## cesium potassium neptunium oxide Cs₂KNpO₄ (space group P2/m, No. 10)
r2SCAN results
m_e* along a: 1.0 m₀
electron effective mass along b: 1.7 m₀
electron effective mass perpendicular to the ab plane: 11 m₀

## lanthanum zinc indium sulfide LaZnInS₃ (space group Pnma, No. 62)
r2SCAN + SOC results
spin-orbit-induced spin splitting in the valence band: 0.00 meV
valence-band spin-splitting constant: 0.00 eV Å
conduction-electron spin splitting: 0.00 meV
conduction-band spin-splitting constant α: 0.00 eV Å